Task: estimate the rev-vdW-DF2 result for Pt4Mg3In5 (space group P-43m).
Answer: D(E) averaged from about 0.4 eV below to about 0.4 eV above E_F 0.455 states/eV per atom

Task: estimate the PET-OMat-S (machine-learned potential) result for Mg2LaAs2 (space group P-3m1).
Answer: ΔH_f -0.9 eV per atom

Q: What does PBEsol+D3 give for SrBaF4 (space group R-3m)?
A: The calculated electronic band gap is 6.8 eV.

Q: What does r2SCAN meta-GGA give for Nb3CuRh2 (space group C2/m)?
A: The density is 9.864 g cm⁻³, the average nearest-neighbor distance is 2.737 Å, the lattice parameter a is 9.676 Å, the length of lattice vector b is 5.598 Å, the unit-cell edge length c is 7.564 Å and the β (conventional cell) is 115.7 degrees.